First-principles data

Au4InRb3 [R3m]; r2SCAN; mass density: 7.21 g/cm³; E_coh per atom: 2.56 eV atom⁻¹; density of states at the Fermi level: 0.214 per eV per atom
RhV4 [Cmcm], spin polarisation off; r2SCAN; mass density: 7.72 g/cm³; E_coh per atom: 5.10 eV atom⁻¹; density of states at the Fermi level: 0.441 per eV per atom
BiFeNi2 [Pmma]; r2SCAN+rVV10; mass density: 9.43 g/cm³; formation energy with respect to competing phases: 49 meV atom⁻¹; E_coh per atom: 4.37 eV atom⁻¹; density of states at the Fermi level: 0.54 per eV per atom
Ag2SeO3 [P21/c], no spin; r2SCAN+rVV10; mass density: 6.68 g/cm³; E_coh per atom: 3.50 eV atom⁻¹; vs experiment: Ag2SeO3 (P21/c): density = 5.93 g/cm³ (298 K)
I2Sr [P42/mnm]; r2SCAN; mass density: 3.84 g/cm³; formation energy with respect to competing phases: 20 meV atom⁻¹; E_coh per atom: 3.37 eV atom⁻¹; vs experiment: I2Sr (Pbca): density = 4.55 g/cm³, cohesive energy = 225.5 kcal/mol (experimental atomization energy per formula unit)
CsPbVSe4 [P21/c]; r2SCAN+rVV10; mass density: 5.19 g/cm³; formation energy with respect to competing phases: 2 meV atom⁻¹; E_coh per atom: 3.73 eV atom⁻¹
RuSiO5 [P1]; r2SCAN+rVV10; mass density: 4.01 g/cm³; formation energy with respect to competing phases: 101 meV atom⁻¹; E_coh per atom: 5.43 eV atom⁻¹; density of states at the Fermi level: 0.23 per eV per atom
FeTe [P2/c]; r2SCAN; mass density: 5.64 g/cm³; E_coh per atom: 3.57 eV atom⁻¹; density of states at the Fermi level: 0.112 per eV per atom; vs experiment: FeTe (P4/nmm): cohesive energy = 650 kJ/mol (heats of formation); FeTe (tetragonal, P4/nmm): density = 6.8 g/cm³ (298 K)